Computed values

[ωB97M-V/SMD//B3LYP-D4] aqueous cleavage of the Si-N bond of SiF-NH at a corner of the cage Si4(NH)6, whose other corners bear H (a cluster model of silicon nitride) by water, 3 further explicit waters, in pure water, associative path (remark: this method missed its lab check; the change with temperature is unreliable; ωB97M-V's Si-N barriers are far below those from measured etch rates): activation free energy at 80 °C (largest rise from the reactants or any earlier minimum) = 86.7 kJ/mol, log10 k (Eyring, per bond, k in s⁻¹, 80 °C, pure water) = 0.0, activation free energy at 160 °C (largest rise from the reactants or any earlier minimum) = 101.5 kJ/mol, log10 k (Eyring, per bond, k in s⁻¹, 160 °C, pure water) = 0.7
[ωB97M-V/SMD//B3LYP-D4] Si-Ge bond-breaking step in wet etching of SiGe (modeled by the SiH(OH)2-GeH3 cluster) by liquid water, 3 further explicit waters, in pure water, associative path (remark: this method missed its lab check; the change with temperature is unreliable; a lower path may exist; ωB97M-V's barriers for Ge and SiGe are far above those from measured etch rates): activation free energy at 80 °C (largest rise from the reactants or any earlier minimum) = 81.7 kJ/mol, log10 k (Eyring, per bond, k in s⁻¹, 80 °C, pure water) = 0.8, activation free energy at 160 °C (largest rise from the reactants or any earlier minimum) = 92.7 kJ/mol, log10 k (Eyring, per bond, k in s⁻¹, 160 °C, pure water) = 1.8